We ran rev-vdW-DF2 on the band of the bend of CH bonded to two O (the lower in wavenumber of 2 such; one mode per cell) at the reacting site after the step O-Ru(C5H5)* + HCOOH → O-Ru(O2CH)* + CpH (earlier: RuCp2 binds at O-H and loses Cp as CpH) on SiO2(101) (α-cristobalite, 4.9 single silanols/nm²) (1.6 nm² cell) (remark: not checked against measurements; the product may have lower forms) and found that its absolute IR intensity A per cell (E-field perpendicular to the surface) is 3.3 km/mol.